Q: What does DFT-r2SCAN give for HfTaRe2 in Fm-3m?
A: The phonon-limited resistivity at 300 K along the most conductive direction (r2SCAN) is 5.86 micro-ohm cm, the maximum-to-minimum directional resistivity ratio from the r²SCAN functional is 1, the electrical resistivity due to phonon scattering at 77 K, calculated with Ziman's formula and the r2SCAN functional is 0.87 micro-ohm cm, the r2SCAN phonon-limited TCR at 300 K is 0.362 % per K, the Drude relaxation time at 300 K (r2SCAN) is 18.4 fs and the plasma energy ħω_p (r2SCAN) is 6.74 eV.

Q: What does DFT-r2SCAN give for ThPo in Pm-3m?
A: The phonon-limited resistivity at 300 K along the most conductive direction (r2SCAN) is 9.95 micro-ohm cm, the maximum-to-minimum directional resistivity ratio from the r²SCAN functional is 1, the electrical resistivity due to phonon scattering at 77 K, calculated with Ziman's formula and the r2SCAN functional is 2.08 micro-ohm cm, the r2SCAN phonon-limited TCR at 300 K is 0.34 % per K, the Drude relaxation time at 300 K (r2SCAN) is 29.9 fs and the plasma energy ħω_p (r2SCAN) is 4.06 eV.

Task: estimate the DFT-r2SCAN result for cubic In₂PdLi in Fm3̄m, No. 225.
Answer: phonon-limited resistivity at 300 K along the most conductive direction (r2SCAN) 9.59 micro-ohm cm, maximum-to-minimum directional resistivity ratio from the r²SCAN functional 1, electrical resistivity due to phonon scattering at 77 K, calculated with Ziman's formula and the r2SCAN functional 1.96 micro-ohm cm, r2SCAN phonon-limited TCR at 300 K 0.35 % per K, Drude relaxation time at 300 K 10.3 fs and plasma energy ħω_p (r2SCAN) 7.03 eV

Task: estimate the DFT-r2SCAN result for CaPdCd in P-62m.
Answer: phonon-limited resistivity at 300 K along the most conductive direction (r2SCAN) 10.20 micro-ohm cm, maximum-to-minimum directional resistivity ratio from the r²SCAN functional 1.31, electrical resistivity due to phonon scattering at 77 K, calculated with Ziman's formula and the r2SCAN functional 2.18 micro-ohm cm, r2SCAN phonon-limited TCR at 300 K 0.35 % per K, Drude relaxation time at 300 K 20.7 fs and plasma energy ħω_p (r2SCAN) 4.62 eV

Task: estimate the DFT-r2SCAN result for cubic ZnSc₃O in Pm3̄m, No. 221.
Answer: phonon-limited resistivity at 300 K along the most conductive direction (r2SCAN) 23.69 micro-ohm cm, maximum-to-minimum directional resistivity ratio from the r²SCAN functional 1, phonon-limited electrical resistivity at 77 K from the Ziman formula 2.24 micro-ohm cm, r2SCAN phonon-limited TCR at 300 K 0.41 % per K, Drude relaxation time at 300 K (r2SCAN) 22.6 fs and plasma energy ħω_p (r2SCAN) 3.02 eV

Task: estimate the DFT-r2SCAN result for Li2CuH in R-3m.
Answer: phonon-limited resistivity at 300 K along the most conductive direction (r2SCAN) 8.32 micro-ohm cm, maximum-to-minimum directional resistivity ratio from the r²SCAN functional 5.1, electrical resistivity due to phonon scattering at 77 K, calculated with Ziman's formula and the r2SCAN functional 1.78 micro-ohm cm, r2SCAN phonon-limited TCR at 300 K 0.385 % per K, Drude relaxation time at 300 K (r2SCAN) 12.3 fs and plasma energy ħω_p (r2SCAN) 5.92 eV

Q: What does DFT-r2SCAN give for Li2PdGe in F-43m?
A: The phonon-limited resistivity at 300 K along the most conductive direction (r2SCAN) is 10.51 micro-ohm cm, the maximum-to-minimum directional resistivity ratio from the r²SCAN functional is 1, the electrical resistivity due to phonon scattering at 77 K, calculated with Ziman's formula and the r2SCAN functional is 1.80 micro-ohm cm, the r2SCAN phonon-limited TCR at 300 K is 0.37 % per K, the Drude relaxation time at 300 K (r2SCAN) is 8.4 fs and the plasma energy ħω_p (r2SCAN) is 7.46 eV.

Q: What does DFT-r2SCAN give for Zr2SbP in P63/mmc?
A: The phonon-limited resistivity at 300 K along the most conductive direction (r2SCAN) is 29.23 micro-ohm cm, the maximum-to-minimum directional resistivity ratio from the r²SCAN functional is 1.1, the electrical resistivity due to phonon scattering at 77 K, calculated with Ziman's formula and the r2SCAN functional is 3.96 micro-ohm cm, the r2SCAN phonon-limited TCR at 300 K is 0.38 % per K, the Drude relaxation time at 300 K is 25.7 fs and the plasma energy ħω_p (r2SCAN) is 2.51 eV.